Calculated properties

We ran DFT (PBEsol) on ordered PtS₁.₂₅Se₀.₇₅ (Cm, no. 8) and found that its average distance from the Pt site to its 6 nearest neighbors is 2.423 angstrom.